orthorhombic Cd2Ba (space group Imma, orthorhombic), structure optimized with r2SCAN, axes chosen so that c > b > a by HSE06 → product ρλ of resistivity and mean free path (constant mean free path, along a) 25.5 ×10⁻¹⁶ Ω m², product ρλ of resistivity and mean free path (constant mean free path, along b) 29.6 ×10⁻¹⁶ Ω m², product ρλ of resistivity and mean free path (constant mean free path, along c) 32.9 ×10⁻¹⁶ Ω m², product ρλ of resistivity and mean free path (constant mean free path, from the conductivity's mean over directions) 29.0 ×10⁻¹⁶ Ω m²
amorphous Ta2O5 surface with an OH density of 4.7 nm⁻², reaction MoCl5 → MoCl4* + Cl* at a full inhibitor layer of acetylacetone (enol) (bound by Hacac + OH* → C5H7O2* + H2O; 3.1 per nm²), 1.27 nm² of surface per supercell by HSE06-D3(BJ)//r²SCAN+rVV10 (remark: not checked against measurements; a product has no bond to the surface, and might desorb; a surface atom is drawn up, over an unknown barrier; one patch of a glass that a learned potential made; other bonds change too; the slab has a lower form) → reaction energy (from the separated reactants to the adsorbed products) -2.77 eV
O interstitial in low-density amorphous InGaZnO4 (5.53 g/cm³), site hosting a peroxide anion at net defect charge 0, cation–O distances 1.99 Å (Ga), 2.10 and 2.43 Å (both Zn) for one atom, 1.98 and 2.01 Å (both Zn) for the other by DD-PBE0 (remark: a learned potential made the glass; not checked against measurements, and a related check on crystals missed; one site in one model) → transition level below conduction band (0/-2) 1.48 eV, transition level above valence band (0/-2) 2.06 eV
zinc-blende ZnS, S-vacancy-assisted migration of S-site O, path: the lowest for long-range travel, charge 0 by HSE06 (remark: a rival form or path lies close; not checked against measurements) → migration volume (positive if pressure raises the barrier) 41.2 Å³, slope of the migration barrier with tensile biaxial strain in the (001) plane (minimum over orientations) -216 meV/%, slope of the migration barrier with tensile biaxial strain in the (001) plane (maximum over orientations) -111 meV/%, slope of the migration barrier with tensile strain under uniaxial stress along [110] (minimum over orientations) -141 meV/%, slope of the migration barrier with tensile strain under uniaxial stress along [110] (maximum over orientations) -41 meV/%
gaseous ScMe⁻, doublet, anion of: methylscandium by ωB97X-D3(BJ) → zero-point energy 0.861 eV, lowest harmonic wavenumber 187 cm-1, highest harmonic wavenumber 3034 cm-1
Al(CH2CHCH2)I2 adsorbed on Al/Ir-terminated IrAl(110) by RPBE//rev-vdW-DF2 (remark: the same calculation in rev-vdW-DF2 missed its lab check) → adsorption energy (negative if bound) -1.94 eV, formation energy (against Al(s), CH4(g), HI(g) and H2(g)) -0.12 eV
amorphous SiO2 surface with an OH density of 4.1 nm⁻², reaction O-[C4H12NSi]* + HfCpCl3 → O-Hf(C5H5)Cl2* + [C4H12NSi]Cl (HfCpCl3 = trichloro(cyclopentadienyl)hafnium) at a full inhibitor layer of bis(dimethylamino)dimethylsilane (bound by SiMe2(NMe2)2 + H* → SiC4H12N* + C2H7N; 2.1 per nm²), 1.45 nm² of surface per supercell by optB88-vdW//r²SCAN+rVV10 (remark: not checked against measurements; one patch of a glass that a learned potential made; the slab has a lower form) → transition-state energy (relative to the separated reactants) 1.40 eV, activation barrier (from the adsorbed state) 2.40 eV, reaction energy (from the separated reactants to the adsorbed products) 0.74 eV, reaction energy (from the separated reactants to the separated products) 0.24 eV
polar orthorhombic (Pca21) HfO2 with Ba on 3.12% of the cation sites and compensating vacancies on 1.56% of the O sites, (111)-oriented film at 0% epitaxial strain, biaxial, one Hf31BaO63 special quasirandom structure, uniform switching through the t-phase by r²SCAN+rVV10 (remark: not checked against measurements; the tetragonal structure is distorted) → switching barrier 78.5 meV per formula unit, energy of the reversed state relative to the start, with the dopants left in place 55.8 meV per formula unit, spontaneous polarization (half the charge switched along c) 49.0 μC/cm², spontaneous polarization (normal to the film) 28.5 μC/cm²
Si0.5Ge0.5(100)-(2×1), with one H on each dimer atom, then modified (H replaced by F: 0.8 per nm²), recoil ejection of F from the surface, kick along the outward normal to the F atom, which has 1 F-Si bond to the surface and lies 0.06 Å below the highest atom, 1.22 nm² cell at 0 K by HSE06 on r²SCAN geometries (remark: not checked against measurements) → frozen-atom removal energy (to take neutral F far away with every atom frozen) 5.72 eV
A-type lanthanum(III) oxide, H_{i}-Vac_{La}, lowest-energy structure taken separately for each charge by DD-r²SCAN (remark: not checked against measurements) → relaxation volume (charge -2, Fermi level at the valence band top) 5.7 Å³, relaxation volume (charge -2, Fermi level at the conduction band bottom) 4.7 Å³, slope of the formation energy with tensile biaxial strain in the (001) plane (charge -2, Fermi level at the valence band top) -82 meV/%, slope of the formation energy with tensile strain under uniaxial stress along [100] (charge -2, Fermi level at the valence band top, minimum over orientations) -21 meV/%, slope of the formation energy with tensile strain under uniaxial stress along [100] (charge -2, Fermi level at the valence band top, maximum over orientations) -4 meV/%
GaN (wurtzite), Zn content 8.33% and Zr content 8.33% of cation sites, (0001)-oriented film at 0% biaxial strain, single Ga40Zn4Zr4N48 special quasirandom structure by r²SCAN (remark: not checked against measurements) → static permittivity perpendicular to c (at fixed strain) 10.48, static permittivity along c (at fixed strain) 13.07
amorphous Al2O3 surface with an OH density of 7.2 nm⁻², reaction Mo(cht)(CO)3 → Mo(cht)(CO)2* + CO (Mo(cht)(CO)3 = tricarbonyl(cycloheptatriene)molybdenum) at a full inhibitor layer of ethanol (bound by EtOH + OH* → C2H5O* + H2O; 5.4 per nm²), less one molecule per cell,, 1.11 nm² of surface per supercell by optB88-vdW//r²SCAN+rVV10 (remark: not checked against measurements; from a constrained structure, not a true saddle; one patch of a glass that a learned potential made; the slab has a lower form) → transition-state energy (relative to the separated reactants) 2.21 eV, activation barrier (from the adsorbed state) 3.37 eV, shift of the transition-state energy by the inhibitor (inhibited less uninhibited surface, each at its best site) 2.06 eV